| Compound | Case | Functional | Remark | Result |
|---|---|---|---|---|
| Ni_ad on free-standing ML 2H-MoS$_{2}$ at 2% tensile biaxial strain | - | DFT-HSE06 | such sites, shapes and spins missed their lab check | total spin magnetization for charge state +1 1 μ_B; nearest-neighbour Ni–S distance in charge state +1 2.25 Å; elevation of the nickel atom above the sheet's outer plane of atoms with charge +1 1.22 Å; Bader charge of the Ni atom in charge state +1 0.64 e; total spin magnetization for charge state 0 0.0 μ_B; nearest-neighbour Ni–S distance in charge state 0 2.12 Å |
| V_O with 2 added H near the a-HfO$_{2}$/a-SiO$_{2}$ interface | a-SiO$_{2}$ side of interface 1, d = 0.8 Å | DFT-HSE06 | one site in one model; the passivant doesn't stay bonded at the defect | total spin magnetisation in charge state +4 0.00 μ_B |
| V_O with 2 added H near the a-Al$_{2}$O$_{3}$/a-SiO$_{2}$ interface | a-Al$_{2}$O$_{3}$ side of interface 1, d = 2.6 Å | DFT-HSE06 | one site in one model; the passivant doesn't stay bonded at the defect | total spin magnetisation in charge state +4 0.00 μ_B |
| O vacancy with added H and F near the interface of orthorhombic Hf0.5Zr0.5O2(100) on amorphous SiO2 | orthorhombic Hf$_{0.5}$Zr$_{0.5}$O$_{2}$ side, distance to interface 1 = 0.3 Å | DFT-HSE06 | one site in one model | total spin magnetisation in charge state +2 0.00 μ_B |
| oxygen vacancy with incorporated sulfur near the interface between amorphous SiO$_{2}$ and the amorphous InGaZnO$_{4}$ beneath it | a-SiO$_{2}$ side of interface 1, d = 1.6 Å | DFT-HSE06 | one site in one model | total spin magnetisation in charge state +1 1 μ_B; nearest-neighbour distance of the S atom (S–Si), q = +1 2.209 Å; IAO partial charge on S (charge state +1) -0.02 e; max. Hirshfeld spin per atom (S, q = +1) 0.73 μ_B |
| near-interface V_N–H defect in the Al$_{2}$SiO$_{5}$/GaN(0001) stack | 1.5 Å inside GaN from interface 1, Al$_{2}$SiO$_{5}$/GaN on the (0001) Ga face | DFT-HSE06 | one site in one model; the passivant doesn't stay bonded at the defect; its depth differs with its charge | total spin magnetisation in charge state +4 0.00 μ_B; nearest-neighbour distance of the H atom (H–O), q = +4 0.987 Å; IAO partial charge on H (charge state +4) 0.41 e |
| missing nitrogen atom with 2 added hydrogen atoms near the interface of Si$_{3}$N$_{4}$ with the polar faces of GaN | Si$_{3}$N$_{4}$/GaN interface #2 (N-polar, (000$\bar{1}$)), 1.4 Å on the amorphous Si$_{3}$N$_{4}$ side | DFT-HSE06 | one site in one model; the passivant doesn't stay bonded at the defect | total spin magnetisation in charge state +2 1 μ_B; max. Hirshfeld spin per atom (Si, q = +2) 0.46 μ_B |
| Si₂=S• centre in place of the Si₂=N• dangling bond near the interface of Si$_{2}$N$_{2}$O on Si(001) | a-Si$_{2}$N$_{2}$O side of interface 1, d = 0.4 Å | DFT-HSE06 | one site in one model; the defect moves or rebonds away from this site | total spin magnetisation in charge state +2 0.00 μ_B; nearest-neighbour distance of the S atom (S–Si), q = +2 2.011 Å; IAO partial charge on S (charge state +2) -0.23 e |
| interstitial O near the interface of Al2O3 on Al0.25Ga0.75N(0001) | 4.8 Å into the Al0.25Ga0.75N from interface 1, the Ga face, (0001), of Al0.25Ga0.75N against Al2O3, bonded to 2 Al + 2 Ga at charge +2, bonded to 3 Al at charge -2 | DFT-HSE06 | one site in one model; the defect moves or rebonds away from this site | total spin magnetisation in charge state +1 1 μ_B; nearest-neighbour distance of the O atom (O–Al), q = +1 1.835 Å; IAO partial charge on O (charge state +1) -0.80 e; max. Hirshfeld spin per atom (N, q = +1) 0.52 μ_B |
| interstitial C near the interface of nitrided SiO2 on 4H-SiC(11-20) | 7.3 Å into the 4H-SiC from interface 2, bonded to 1 C + 2 Si at charge +2, bonded to 1 C + 3 Si at charge -2 | DFT-HSE06 | one site in one model | total spin magnetisation in charge state -1 1 μ_B; minimum bond length at the C atom (C–C bond), charge state -1 1.412 Å; IAO partial charge on C (charge state -1) -0.71 e; max. Hirshfeld spin per atom (C, q = -1) 0.36 μ_B |
| N on Si's site near the interface of pseudomorphic Si0.75Ge0.25 on Si(001) | 7.9 Å into the Si0.75Ge0.25 from interface 1, at a site bonded to 1 Ge + 3 Si | DFT-HSE06 | one site in one model | total spin magnetisation in charge state -1 0.00 μ_B; nearest-neighbour distance of the N atom (N–Si), q = -1 1.813 Å; IAO partial charge on N (charge state -1) -0.99 e |
| one He atom on free-standing graphene with a four-atom hole (one C and its three neighbours) | in its physisorption well | RPBE-D3(0) on r2SCAN+rVV10 geometries | - | net spin moment 0.00 μ_B |